Simulation summary

[PBEsol] titanium monosilicide (Pnma), disorder due to antisite defects, long-range order parameter S = 0.50, with 1 fully ordered and 0 fully disordered (remark: the lattice partly rebuilt itself on relaxing; a cell changed shape, which a film might not allow): density = 4.20 g/cm³, volume change from the perfect crystal with as many sites (uncertain by 0.5 points or more) = 3.5 %
[r²SCAN+rVV10] HfO2 with the monoclinic P21/c structure and dual cation substitution by Y (3.12%) and Nb (3.12%), relaxed lattice parameters and positions (zero stress), one Hf30YNbO64 SQS, no configurational averaging: density = 9.916 g/cm³, effective polar phonon frequency = 343 cm-1
[PBEsol] Ru2Al3 (I4/mmm), randomly placed Ru atoms on Al sites, 6.0 per 100 lattice sites, or 10% of the Al sites: density = 7.50 g/cm³, volume change from the perfect crystal with as many sites (uncertain by 0.5 points or more) = 0.3 %
[rev-vdW-DF2] solid C8H18Br4Si2 (SMILES CC(C)(C)[Si](Br)(Br)[Si](Br)(Br)C(C)(C)C), 1 formula unit per primitive cell of the P-1 molecular crystal: density = 2.057 g/cm³, lowest optical phonon wavenumber at Γ = 26 cm-1
[r2SCAN] amorphous Ru50Ti50, without spin (remark: not checked against measurements; a learned potential made the glass): density = 8.17 g/cm³, density of states at the Fermi level = 0.70 states/(eV atom)
[r²SCAN+rVV10] tetragonal (P42/nmc) Hf0.5Zr0.5O2 with Y on 6.25% of the cation sites, Sc on 6.25% of the cation sites and compensating vacancies on 3.12% of the O sites, stress-free, one quasi-random Hf14Zr14Y2Sc2O62 cell (remark: the tetragonal cell is distorted, and is tetragonal only on average): density = 7.858 g/cm³, effective polar phonon frequency = 241 cm-1
[r²SCAN+rVV10] silicon-doped HfO2, monoclinic P21/c polymorph, 12.5% cation-site doping, relaxed lattice parameters and positions (zero stress), one Hf28Si4O64 SQS, no configurational averaging (remark: the monoclinic phase is strongly distorted): density = 9.450 g/cm³, effective polar phonon frequency = 319 cm-1
[PBEsol] zirconium trialuminide (I4/mmm), vacancies created by randomly removing Al atoms, tetragonal D0_23, overall defect site fraction 5.8/100, or 8% on the aluminum sublattice: density = 4.08 g/cm³, volume change from the perfect crystal with as many sites (uncertain by 0.5 points or more) = -1.0 %